Simulation summary

DFT-r2SCAN predicts that Ta6OsRu [C2/m] has a crystallographic density Dx of 17.07 g/cm3, an average distance from each atom to its closest neighbor of 2.778 Å, a lattice parameter a of 9.072 Å, a lattice parameter b of 6.481 Å, a lattice constant c of 9.112 Å and a lattice parameter β (conventional cell) of 90.00 °. HSE12 gives the (001) surface of IrNi2 [I4/mmm] (5.1 Å film) (remark: doubtful: it includes the strain energy of another functional's geometry) a surface energy γ of 2.35 J m⁻². DFT-HSE06 gives Zr substituting for Ta in Ta2RuCo5 [Cmmm] (1 in 8) a DOS near EF (about ±0.4 eV) of 0.366 states/eV per atom. DFT-HSE06 gives the (11-20) surface of La2AgIn3 [P3m1] (4.9 Å film) (remark: doubtful: it includes the strain energy of another functional's geometry) a surface energy γ of 1.00 J m⁻². PET-OMat-S (machine-learned potential) gives rhombohedral H4In4KRb3Sb4 [R3m, No. 160] an isotropic shear modulus μ (Hill approximation) of 10.46 GPa, a Young's modulus (Voigt–Reuss–Hill average) of 26.72 GPa, a C11 of 46.41 GPa, a C12 of 17.17 GPa, a C13 of 8.25 GPa and a C33 of 28.24 GPa. DFT-HSE06 gives MnFe3Co [Imm2] (remark: doubtful: the result may owe much to the strain of another method's geometry) a magnetic moment of 2.74 Bohr magnetons per atom. r2SCAN+rVV10 gives Fe substituting for V in tetragonal LaVO4 [I41/amd] (1 in 6) a ΔE_sub of 6.08 eV. DFT-HSE06 predicts that a Se-for-O substitution (site 1 of 3) in monoclinic AsFHfO4 [C2/m, No. 12] (1 in every 16 substituted) has a ΔE_sub of 3.25 eV. optB86b-vdW gives a (001)-oriented slab of PPdTi (around 11 Å in thickness, indices relative to the ordered structure's axes) a DOS near EF (about ±0.2 eV) of 0.936 states/eV per atom. DFT-PBEsol gives the (101) surface of Zr2PdZn2 [P4/mbm] (10.0 Å film) an average distance from each atom to its closest neighbor of 2.591 Å, a slab thickness between the outermost nuclei of 9.374 Å and a shortest interatomic distance d_min of 2.459 Å. DFT-PBEsol gives the (101) surface of La3Cu2 [I4/mmm] (10.7 Å film) a DOS near EF (about ±0.2 eV) of 1.237 states/eV per atom. HSE03 gives the orthorhombic AuHf2Pd2 (110) surface [Cmcm, No. 63] (9.3 Å thick film) a DOS near EF (about ±0.2 eV) of 0.451 states/eV per atom. DFT-HSE06 predicts that a neutral Te vacancy (site 1 of 6) in monoclinic BiGaGe3Te6 [Cm, No. 8] (supercell of 33 atoms) has a DOS near EF (about ±0.4 eV) of 0.274 states/eV per atom. GAM gives the rhombohedral KLuO2 (11-20) surface [R-3m, No. 166] (6.7 Å thick film) an ionization energy of 3.75 eV. r2SCAN+rVV10 predicts that a 2D form of orthorhombic ClOSc [Pmmn, No. 59] (2 ML) has an ionization energy of 8.69 eV. HISS gives the (110) surface of triclinic CuWO4 [P-1] (3.4 Å film) (remark: not the ground state; doubtful: this k-mesh is coarse for a metal) an E_vac − E_CBM of 4.65 eV. HSE06+D3(BJ) predicts that monoclinic Hf2Se4TaTe2 [C2/m, No. 12] has a computed E_gap of 0.00 eV. DFT-PBEsol predicts that orthorhombic HgSe4Zn3 [Pmn2_1, No. 31] has a ΔEf of -0.54 eV/atom. DFT-PBEsol predicts that a C-for-N substitution (site 1 of 3) in hexagonal HfN3Nb2 [P-6m2, No. 187] (1 in every 24 substituted) has a DOS near EF (about ±0.4 eV) of 0.288 states/eV per atom. DFT-HSE06 gives rhombohedral GaLuO3 [R-3c, No. 167] a computed E_gap of 5.60 eV. HSEsol gives a neutral Na vacancy (site 1 of 2) in monoclinic BNa3S3 [C2/c, No. 15] (supercell of 28 atoms) a computed largest gap near EF of 2.954 eV, a computed energy gap between occupied and unoccupied states of 0.000 eV, a net spin magnetisation per cell of 1 μ_B and a largest on-site spin moment of 0.090 μ_B. DFT-PBEsol gives rhombohedral Fe3Ni [R-3m, No. 166] a mean atomic volume of 11.0 Å³/atom. r2SCAN+rVV10 predicts that a neutral Pt-on-Sn antisite in Sn2PtSe6 [P-31m] (27-atom cell) has a mean outward relaxation of the nearest neighbours around the defect of -0.181 Å and a maximum host-atom displacement of 0.182 Å. DFT-HSE06 gives the rhombohedral AlGaP2 (11-20) surface [R-3m, No. 166] (5.8 Å thick film) an E_vac − E_CBM of 4.66 eV.